PtCrO4 in #109 was studied in r²SCAN+U, where its net magnetic moment μ equals 0.33 μB/atom.
Within r²SCAN+rVV10, calcium nitride in #167 is found to have a net magnetic moment μ of 0.00 μB/atom.
spinel magnesium orthosilicate was studied in r²SCAN, where its net magnetic moment μ equals 0.00 μB/atom.
V2Mn3Ga in #65 was studied in r²SCAN, where its net magnetic moment μ equals 0.70 μB/atom.
Within r²SCAN, Ba2ZnF6 in I4/mmm is found to have a net magnetic moment μ of 0.00 μB/atom.
stannite Cu2HgSiTe4 in #121 was studied in r²SCAN+rVV10, where its net magnetic moment μ equals 0.00 μB/atom.
Mo15Se19 in #176 was studied in r²SCAN, where its net magnetic moment μ equals 0.00 μB/atom.
Within r²SCAN+rVV10, Sn2H3CPO3Cl2 in P-1 is found to have a net magnetic moment μ of 0.00 μB/atom.
LaRh2P2 in P4/nmm was studied in r²SCAN, where its net magnetic moment μ equals 0.00 μB/atom.
Within r²SCAN+rVV10, Hg3AsBr3 in #62 is found to have a net magnetic moment μ of 0.00 μB/atom.
TiVO4 in #2 was studied in r²SCAN+U, where its net magnetic moment μ equals 0.17 μB/atom.
Within r²SCANh, MgB2O4 in C2/c is found to have a net magnetic moment μ of 0.00 μB/atom.
SrCa2Sb2 in #164 was studied in r²SCAN, where its net magnetic moment μ equals 0.00 μB/atom.
Li6Cu9(PO4)8 in #2 was studied in r²SCAN+U (remark: the magnetic order is undecided), where its net magnetic moment μ equals 0.02 μB/atom.
Within r²SCAN, Ti3W2MoB4 in #38 is found to have a net magnetic moment μ of 0.00 μB/atom.
NbNiAl in #38 was studied in r²SCAN (remark: the magnetic order is undecided), where its net magnetic moment μ equals 0.22 μB/atom.